Crystal & Symmetry & Theory & Result \\
\hline
betaII-lithium iron silicate & - & r2SCAN+U & elastic tensor component C$_{44}$ 36.4 GPa; elastic tensor component C$_{55}$ 49.6 GPa; elastic tensor component C$_{66}$ 48.3 GPa \\
Ag7Au3Zn & P3m1 & DFT (r2SCAN) & free-carrier plasma energy without interband screening 5.62 eV; plasmonic quality factor −ε$_{1}$/ε$_{2}$ at 633 nm 3.1; solar absorptance of an opaque sample 17 %; light transmittance τ$_{v}$ of a 10 nm layer 46 %; width of the hyperbolic frequency range 0.00 eV; mean imaginary part of the interband dielectric function from 800 to 2500 nm 43 \\
C$_{14}$H$_{16}$N$_{10}$O$_{8}$S$_{2}$ & P-1 & r2SCAN+rVV10 & mean Bader basin volume V$_{Bader}$ of C 8.8 Å3; mean Bader basin volume V$_{Bader}$ of H 5.4 Å3; mean Bader basin volume V$_{Bader}$ of O 15.8 Å3; mean Bader basin volume V$_{Bader}$ of N 12.8 Å3; mean Bader basin volume V$_{Bader}$ of S 17.6 Å3 \\
CrMn$_{6}$GaN$_{2}$ & P4/mmm & DFT (r2SCAN) & net spin moment 1.0 Bohr magnetons per atom \\
SrCuMnS$_{3}$ & P2$_{1}$/m & hybrid DFT (HSE06) & computed band-gap energy 0.0 eV \\
half-Heusler DyAuPb & - & DFT (r2SCAN) & Au–Pb nearest-neighbor distance 2.93 angstrom; Dy–Au nearest-neighbor distance 2.93 angstrom \\
Sr$_{2}$NiFeO$_{6}$ & Fm-3m & r2SCAN+U & d ln M/d ln V 0.73; K 149 GPa \\
MnSeO$_{4}$·5H$_{2}$O & P-1 & r2SCAN+U+rVV10 & average electron effective mass 0.63 m_e \\